Simulation summary

[SCAN] NaBiTiSnO6 (R3): calculated smallest direct gap = 2.800 eV
[rev-vdW-DF2] ZrTi2S3Se3 (P3m1), [1-100] axis strained by +4.5%, remaining dimensions unchanged: average nearest-neighbor distance = 2.537 Å, minimum first-shell distance around Zr = 2.663 Å, maximum first-shell bond length around zirconium = 2.687 Å
[PBE] HfSeTe, two-dimensional structure, strained +1.2% along both in-plane axes: lowest optical phonon frequency at Γ (imaginary shown as negative) = 68.74 cm⁻¹
[PET-OMat-S (machine-learned potential)] SnF2 (P4_12_12), +0.8% [100] uniaxial strain (remark: without LO-TO splitting): maximum zone-center phonon frequency (no LO-TO splitting) = 407 cm⁻¹
[GFN1-xTB (tight binding)] GeSi5C6 (P3m1): mean atomic volume = 11.4 A^3/atom
[PBE+D3(BJ)] Sn2S2SeTe (P3m1): DOS within ~0.2 eV of EF = 0.238 states/eV per atom, polycrystalline shear modulus in the Voigt-Reuss-Hill approximation = 16.03 GPa, aggregate Young's modulus Y (VRH) = 41.65 GPa, second-order elastic constant C11 = 82.87 GPa, second-order elastic constant C12 = 42.53 GPa, second-order elastic constant C13 = 19.24 GPa
[LDA] WMoTe4, two-dimensional structure, strained +0.75% along both in-plane axes: IP = 5.09 eV
[LDA] Co3Rh3W2 (Amm2): DOS within ~0.2 eV of EF = 0.881 states/eV per atom, maximum atom-resolved spin moment = 0.009 μB
[PBEsol] Ge2ZrHfO6 (Pmm2): electron effective mass m* = 0.55 m_e
[GFN1-xTB (tight binding)] Mo4S7Se (Cm) (remark: doubtful: it relaxed to a cell whose proportions differ from the given one's by over 8%): calculated smallest direct gap = 1.107 eV
[PBEsol] PdZrNb2Si4 (Pm): DOS within ~0.2 eV of EF = 0.560 states/eV per atom
[PET-OMat-S (machine-learned potential)] Fe4GdMg (F-43m) (remark: not the ground state): compression modulus = 58 GPa
[HSE06@PBE] beta-TaNO, +0.75% [100] uniaxial strain: calculated energy band gap = 3.34 eV [expt.: unstrained TaNO (P21/c): band gap 2.5 eV]
[PBEsol] HgAc4LiGe2 (R-3m), +1% [0001] uniaxial strain: calculated energy band gap = 0.00 eV
[PET-MAD-S 1.6 (machine-learned potential)] ZnCdSe2 (P3m1), (0001)-plane biaxial strain: +1%, cell clamped out of plane: lowest optical phonon frequency at Γ (imaginary shown as negative) = 45.96 cm⁻¹
[PBEsol] rock-salt AlAs (Fm-3m): compression modulus = 90 GPa [expt.: AlAs (F-43m): bulk modulus 78.1 GPa]
[PBE+D3(BJ)] AuAlCl4 (C2/m), at 4 GPa: electron effective mass m* = 0.43 m_e
[HSE06@PBE] BiSbIBr5, two-dimensional structure, strained +2.25% along both in-plane axes: calculated energy band gap = 3.11 eV
[PBEsol] Th2Tl (I4/mcm): lowest optical phonon frequency at Γ (imaginary shown as negative) = 49.53 cm⁻¹
[PET-OMat-S (machine-learned potential)] GaMg4Ni5 (P4/m): polycrystalline shear modulus in the Voigt-Reuss-Hill approximation = 28.15 GPa, aggregate Young's modulus Y (VRH) = 76.95 GPa, second-order elastic constant C11 = 148.9 GPa, second-order elastic constant C12 = 46.96 GPa, second-order elastic constant C13 = 90.91 GPa, second-order elastic constant C33 = 113.3 GPa
[PBE] Al2FeLa3O9 (P4/mmm), +3% [001] uniaxial strain: net magnetization = 0.23 μB per atom
[PBE] Al4GaAs3Sb2 (R3m) (remark: doubtful: it includes the strain energy of another functional's geometry): enthalpy of formation = -0.31 eV per atom
[PBEsol] AuIn (P4/mmm): DOS within ~0.2 eV of EF = 0.267 states/eV per atom, average electron speed at the Fermi level = 13.24 10⁵ m/s
[PET-OMAD-S (machine-learned potential)] ZrTiBa2O6 (P4/mmm), +2% [100] uniaxial strain: mean atomic volume = 13.7 A^3/atom